DFT results

optB88-vdW//r2SCAN+rVV10 predicts that the reaction Ru(CO)3(tmm·H)* + H2 → RuH(CO)3(tmm·H)* + H* (with that H on an atom that held the fragment) on TiN(111), with a full layer of O in the places of the next N, and H on one O in three, carrying the product of O-H* + Ru(tmm)(CO)3 → O-Ru(CO)3(tmm·H)* (0.93 nm² cell) (remark: not checked against measurements; from a constrained structure, not a true saddle; the precursor's own reaction is doubtful; the reference surface relaxed to a lower form) has a reaction barrier from the adsorbed state of 0.68 eV and a ΔETS (vs. separated reactants) of 0.54 eV.